Computed values

| compound | space group | case | functional | remark | result |
|---|---|---|---|---|---|
| N$_{2}$P$_{2}$Ti$_{3}$ | P2$_{1}$/m | - | r²SCAN+rVV10 | doubtful: it includes the strain energy of another functional's geometry | ΔH$_{f}$ -1.12 eV atom⁻¹ |
| Ge$_{3}$Si$_{2}$Sn$_{3}$ | Pmm2 | - | GGA-PBEsol | - | a-axis lattice constant 4.175 Å; lattice parameter b 4.211 Å; lattice parameter c 11.95 Å; density ρ 4.982 g/cm3; average nearest-neighbor distance 2.537 Å |
| LaO$_{3}$Y | P3m1 | - | GGA-PBE | - | atomic volume 15.3 Å3/atom |
| AlGaO$_{3}$ | R3c | - | DFT-LDA | - | hole effective mass (harmonic mean over directions) 1.509 m_e |
| Cd$_{2}$HgMgTe$_{4}$ | Cm | - | WC | - | hole effective mass (harmonic mean over directions) 0.167 m_e |
| AsCd$_{2}$PTe$_{6}$ | Cm | - | r²SCAN+D4 | - | theoretical lowest direct band-gap energy E$_{dir}$ 0.449 eV |
| AgAuMg$_{6}$ | P4/mmm | on the lattice of Mg6AuCu | GGA-PBEsol | - | density of electronic states g(E) within roughly 0.2 eV on either side of the Fermi level 0.335 states/eV per atom |
| fluorite-type PtGa2 | Fm-3m | - | r²SCAN | - | ΔH$_{f}$ -0.64 eV atom⁻¹ |